Calculated properties

ordered Cd$_{0.5}$Zn$_{0.5}$O [I$\bar{4}$2d] was studied in HSE, where its calculated E$_g$ (direct) equals 1.476 eV.